First-principles data

Within r2SCAN ΔSCF on r2SCAN+rVV10 geometries, a surface Hf atom (bonded to 6 O, and to Cl of the adsorbate; 1.9 Å below the adsorbate-free surface's top heavy atom; one of 2 alike) beside intact adsorbed TiCl4 on hydroxylated m-HfO2(-111) slab with 2.3 singly coordinated and 2.3 bridge-bonded OH groups per nm² of surface (coverage 0.76 per nm²) (remark: its lab check passed, but had no case like this; its calibration, in a metal, may not carry over; a bond of the surface opens; less sure for a transition metal in a compound) is found to have a Hf 4f7/2 core-electron binding energy (CEBE) from the adsorbate-free substrate's vacuum level on a scale anchored to one measured line of 21.34 eV.